Crystal & Symmetry & Case & Theory & Remark & Result \\
\hline
C at the Σ13 (431)[$\bar{1}$11] symmetric tilt grain boundary in fcc Cu & - & 1 solute atom per 0.98 nm² & r2SCAN & not checked against measurements & interstitial-solute surface segregation energy, bulk Cu reference, as-cleaved solute position (negative for favorable segregation) -0.51 eV \\
gas-phase dissociation AsH2(NEtMe)⁻ → AsH2⁻ + NEtMe & - & - & ωB97M-V//ωB97X-D3(BJ) & not checked against measurements; the ion is at best metastable & 0 K dissociation energy 0.32 eV \\
HfSiO4 & I41/amd & vacancy of Hf, net spin 0 μB at charge -2 and 1 μB at charge -3 & HISS & a lower electronic state was found; one charge is never the lowest (negative U); one vibration describes it poorly; such values missed their lab check & Huang–Rhys factor on the q = -2 potential energy surface, starting from the q = -3 structure 34; accepting-mode phonon energy ħΩ for charge state -2, along the -2/-3 configuration coordinate 104 meV; Huang–Rhys factor on the q = -3 potential energy surface, starting from the q = -2 structure 150; accepting-mode phonon energy ħΩ for charge state -3, along the -2/-3 configuration coordinate 34 meV \\
interstitial fluorine in low-density amorphous InGaZnO$_4$ (5.53 g/cm³) & - & site of a threefold-coordinated fluoride anion at charge -1, F bound to In at 2.20 and 2.20 Å and Zn at 2.30 Å, E$_F$ at the bottom of the conduction band, ½F$_2$ reference & DD-PBE0 & a learned potential made the glass; not checked against measurements; one site in one model & defect formation energy E^f[X^q] for q = -1 -3.76 eV \\
the gas-phase reaction Zr(tBu)(OMe)3 → Zr(OMe)3 + tBu & - & - & a collision-limit estimate on ωB97M-V//PBE0-D3(BJ) & not checked against measurements & upper-bound log10 k(p→∞) at 200 °C, with k in s⁻¹ -7.1; upper-bound log10 k(p→∞) at 300 °C, with k in s⁻¹ -2.3; upper-bound log10 k(p→∞) at 400 °C, with k in s⁻¹ 1.1 \\
amorphous Si3N4 with 4.3 NH2 and 4.3 NH per nm² & - & (1-ethyl-1,4-cyclohexadiene)(ethylbenzene)ruthenium adsorbed on a full inhibitor layer of acetylacetone (enol) (bound by Hacac + NH2* → C5H7O2* + NH3; 3.4 per nm²), 1.16 nm² cell & HSE06-D3(BJ)//r2SCAN+rVV10 & not checked against measurements; crowded by its periodic images; one patch of a glass that a learned potential made; the slab has a lower form & energy change on adsorption of the intact molecule (negative if bound) -0.93 eV \\
(2×2)-O/Ru(0001) (0.25 ML, hcp hollow) & - & Pt atom (in C9H15Pt; bonded to 8 C) of the adsorbed product of the step Pt(MeCp)Me3 → C9H15Pt* + H* (Pt(MeCp)Me3 dissociates at a C-H bond of the ring's methyl), surface coverage 0.99 nm⁻² & RPBE ΔSCF on r2SCAN+rVV10 geometries & its lab check passed, but had no case like this; its calibration, in a metal, may not carry over; the product may have lower forms; less sure for a transition metal in a compound & BE(Pt 4f7/2) relative to the Fermi edge with single-line experimental calibration 73.21 eV \\
Al(CH$_3$CH(CH$_2$)CH$_3$)(Me-amd)* → Al(Me-amd)* + CH$_3$CH(CH$_2$)CH$_3$* on the Al/Rh-terminated RhAl(110) surface & - & Me-amd: N,N'-dimethylacetamidinate & rev-vdW-DF2 & this method puts whole depositions too far uphill & reaction energy relative to isolated adsorbed species, without coadsorbate interactions 0.15 eV \\
monoclinic (P21/c) ZrO2 with Ce on 12.5% of the cation sites & - & stress-free, one quasi-random Zr28Ce4O64 cell & HSE06 on r2SCAN+rVV10 geometries & not checked against measurements & HOMO energy relative to the polar Pca2_1 phase, anion-aligned -0.03 eV; E$_{CBM}$ − E$_{CBM}$(polar Pca21 phase), aligned at the anions 0.05 eV \\
thermal ALD of RuSi on Ru/Si-terminated CsCl-type RuSi(110) from [RuCl2(CO)3]2, then Si3H8 & - & doses: 10 Pa for 2 s then 100 Pa for 10 s, with 5 s purges & a mean-field microkinetic model on rev-vdW-DF2 (worse than guessing on published processes) & this model missed its lab check; growth from the precursor alone may be false; the model has no sink for the precursor's carbon, so any that stays limits growth; some by-products' volatility is assumed; self-limited growth, off the film's composition; the amount may depend on the film's assumed reach & net GPC (Ru, 200 °C) 14 atoms/nm²; net GPC (Si, 200 °C) 21 atoms/nm²; net GPC (Ru, 300 °C) 16 atoms/nm²; net GPC (Si, 300 °C) 24 atoms/nm² \\
sapphire (alumina) & - & W-on-Al substitution (W$_\text{Al}$), charge state +3, free-carrier scattering neglected, defect concentration 1 × 10²⁰ cm⁻³, directionally averaged & HSE06 (partly with r2SCAN force constants) + T-matrix and Boltzmann transport & the same calculation in r2SCAN missed its lab check on dopants that give free carriers; the defect's scattering is probably a little low & 200 K lattice thermal conductivity 32.7 W m⁻¹ K⁻¹; 400 K lattice thermal conductivity 17.7 W m⁻¹ K⁻¹; 600 K lattice thermal conductivity 12.7 W m⁻¹ K⁻¹ \\
interstitial fluorine in amorphous indium gallium zinc oxide (In:Ga:Zn = 3:1:1) & - & site occupied as fluoride at defect charge -1, In cations 2.23, 2.35 and 2.52 Å from F, electron chemical potential at the CBM, ½F$_2$ reference state & HISS & a learned potential made the glass; not checked against measurements; one site in one model & defect formation energy E^f[X^q] for q = -1 -3.64 eV \\
non-polar orthorhombic HfO$_2$ (space group Pbcn) doped with 6.25 cat.% Al and charge-balanced by oxygen vacancies on 1.56% of oxygen sites & - & in-plane lattice fixed to the polar phase's (001) plane at -3% biaxial strain, most stable orientation of this phase, one Hf$_{30}$Al$_2$O$_{63}$ special quasirandom structure & PBEsol & not checked against measurements & relative energy with respect to the ferroelectric Pca2_1 film -12.5 meV per formula unit \\
bare TiN(100) & - & reaction WOCl4 → WOCl3* + Cl*, 1.16 nm² cell & optB88-vdW//r2SCAN+rVV10 & not checked against measurements & ΔE$_{rxn}$ (separated reactants → adsorbed products) -4.66 eV \\
wurtzite-structure GaN containing 4.17 at.% calcium and 4.17 at.% zirconium relative to total cations & - & zero stress, one Ga$_{44}$Ca$_2$Zr$_2$N$_{48}$ SQS supercell, coherent switching path through the planar layered-hexagonal structure & PBEsol & not checked against measurements & energy barrier to polarisation reversal, ΔE$_b$ 387.3 meV per formula unit; energy of the switched state relative to the initial state, with the dopant sites unchanged 3.5 meV per formula unit; P$_{sp}$ (half the switching charge along c) 128.8 μC/cm² \\
(010)-oriented 180° domain boundary in polar orthorhombic HfO$_2$, space group Pca2_1 & - & with polar layers in register and the tetragonal pattern intact, strained -1% biaxially in the plane normal to the polar axis & HSE06 on r2SCAN+rVV10 geometries & not checked against measurements & DW energy 410.3 mJ/m²; domain-wall migration barrier for a one-step shift of the whole wall, with O staying in its cation tetrahedron 57.3 mJ/m² \\
gaseous SiCl2(OMe2)⁻ & - & doublet, in loosely held pieces, anion of: dichloro(dimethyl ether)silicon & ωB97X-D3(BJ) & - & Hirshfeld charge of the silicon atom -0.24 e; per-atom Cl Hirshfeld charge -0.32 e; spin population (Hirshfeld) of the silicon atom 0.80; Hirshfeld spin population on each Cl atom 0.08 \\
amorphous In-Ga-Zn oxide (In:Ga:Zn = 1:2:1) & - & O atom (bonded to 1 Ga and 2 Zn; to 1 In, 1 Ga and 2 Zn without the defect; 2.63 Å from the defect) at interstitial H (charge +1; as a hydroxyl; nearest metals Ga at 2.5 Å, In at 2.7 Å, Zn at 2.7 Å, In at 2.9 Å and Ga at 2.9 Å) & r2SCAN & not checked against measurements; a learned potential made the glass; without the cell's charged background, about 0.2 eV higher per unit of positive charge; with the core hole its sign may differ & O 1s BE shift (initial state only) vs. mean O BE of the defect-free film -0.10 eV; initial-state contribution to the O 1s binding energy shift, referenced to the same atom with no defect present 0.11 eV \\
SiH3(NiPr2) adsorbed on amorphous SiO2 with 4.1 Si-CH3 per nm² & - & coverage 0.69 per nm², intact & HSE06-D3//r2SCAN+rVV10 & not checked against measurements; one small patch, and a learned potential made the glass & energy of adsorption, negative when adsorption is favorable -0.70 eV \\
hydroxylated m-ZrO$_2$($\bar{1}$11) with 4.5 bridging OH/nm² & - & tetrakis(dimethylamido)zirconium adsorbed on a full inhibitor layer of (dimethylamino)trimethylsilane (bound by SiMe3(NMe2) + H* → SiC3H9* + C2H7N; 3.0 per nm²), 1.33 nm² surface unit cell & rev-vdW-DF2//r2SCAN+rVV10 & not checked against measurements & energy change on adsorption of the intact molecule (negative if bound) -0.63 eV \\
zinc blende silicon carbide & - & Co-on-Si substitution (Co$_\text{Si}$), q = +1, n$_{def}$ = 1 × 10²⁰ cm⁻³, no scattering by free carriers & r2SCAN + T-matrix and Boltzmann transport & this method missed its lab check on dopants that give free carriers; the defect's scattering is probably a little low & avg. phonon-defect relaxation rate 1/τ$_{def}$ (f = 2 THz) 0.14 ns⁻¹; avg. phonon-defect relaxation rate 1/τ$_{def}$ (f = 3 THz) 0.80 ns⁻¹; avg. phonon-defect relaxation rate 1/τ$_{def}$ (f = 4 THz) 3.5 ns⁻¹; avg. phonon-defect relaxation rate 1/τ$_{def}$ (f = 6 THz) 88 ns⁻¹; avg. phonon-defect relaxation rate 1/τ$_{def}$ (f = 8 THz) 120 ns⁻¹; avg. phonon-defect relaxation rate 1/τ$_{def}$ (f = 12 THz) 73 ns⁻¹ \\
ZnO in the wurtzite structure & - & (0001) film, equibiaxial strain -3% (tensile positive) & PBEsol & the same calculation in r2SCAN+rVV10 missed its lab check & basal-plane high-frequency permittivity ε$_∞$,11, 3 ∥ c 5.28; ε$_∞$,∥ 5.48 \\
CH$_3$N(CH)CH$_2$CH$_2$N(CH$_2$)CH$_3$* on Al/Co-terminated CoAl(110) & - & - & rev-vdW-DF2 & some starts fell apart, so it may be short-lived & shortest C–Co bond length between adsorbate and surface 1.89 Å; shortest C–Al bond length between adsorbate and surface 2.22 Å; shortest N–Co bond length between adsorbate and surface 2.04 Å; shortest N–Al bond length between adsorbate and surface 2.15 Å; shortest H–Co bond length between adsorbate and surface 1.70 Å; maximum C–N bond distance in the adsorbate 1.52 Å \\
Al$_{0.75}$Sc$_{0.25}$N, layered hexagonal, buckling suppressed by constraint, Y dopant on 16.7% of cation sites & - & no applied stress, one SQS realization with cell contents Al$_{28}$Sc$_{12}$Y$_8$N$_{48}$ & PBEsol & the same calculation in HSE06 missed its lab check & calculated electronic band gap (counting any defect levels) 1.4 eV \\